Computed values

With r²SCAN+rVV10 with HSE06 band edges, we obtain for interstitial S in Li3TlTiS4 (P-43m, cubic) a 0–0 transition energy for hole capture starting from charge state -2 of 2.40 eV, a lattice relaxation energy for hole capture by the -2 charge state of 0.57 eV, a luminescence peak if a centre of charge -2 captures a hole radiatively of 1.83 eV and an emission linewidth at 300 K for hole capture by the -2 charge state of 0.42 eV.
With r²SCAN with HSE06 band edges, we obtain for Si on the vanadium site in wolframite-type InVO4 a charge-state transition level (0/1-) referenced to the VBM of 0.93 eV and a charge-state transition level (0/1-) under the CBM of 2.11 eV.